CoHfS<sub>3</sub> [P-3m1, #164] was studied in r²SCAN+rVV10, where its net magnetization equals 0.0 μB/atom.
Li<sub>3</sub>MnO<sub>4</sub> [Pmn2<sub>1</sub>, #31] was studied in HSE06, where its net magnetization equals 0.0 μB/atom.
Within r²SCAN, CsFeSe<sub>2</sub> [Immm, #71] is found to have a net magnetization of 0.0 μB/atom.
TcClF<sub>3</sub> [P6<sub>3</sub>/m, #176] was studied in r²SCAN+rVV10, where its net magnetization equals 0.0 μB/atom.
RuO<sub>3</sub> [R-3c, #167] was studied in r²SCAN (remark: the magnetic order is undecided), where its net magnetization equals 0.0 μB/atom.
VSe<sub>2</sub> [Pnnm, #58] was studied in r²SCAN+D4, where its net magnetization equals 0.0 μB/atom.
Within r²SCAN, Sr<sub>2</sub>Be<sub>2</sub>Si<sub>15</sub> [R3, #146] is found to have a net magnetization of 0.0 μB/atom.
Within r²SCAN, LaAu<sub>3</sub>Zn<sub>5</sub> [Cmcm, #63] is found to have a net magnetization of 0.0 μB/atom.
Within r²SCAN, BCr$_3$Zn [Cmcm] (remark: the magnetic order is undecided) is found to have a net magnetization of 0.0 μB/atom.
K<sub>2</sub>Pt<sub>3</sub>TiCl<sub>12</sub> [P-1, #2] was studied in r²SCAN, where its net magnetization equals 0.0 μB/atom.
Ni<sub>2</sub>GaAlS<sub>5</sub> [Cm, #8] was studied in r²SCAN+rVV10, where its net magnetization equals 0.0 μB/atom.
V<sub>4</sub>ZnSi<sub>3</sub> [I4/mmm, #139] was studied in r²SCAN, where its net magnetization equals 0.0 μB/atom.